r²SCAN predicts that a 2D form of LiSbO<sub>2</sub> (space group P4mm, #99) (layer number N = 1) (remark: doubtful) has an electron affinity χ of 3.04 eV.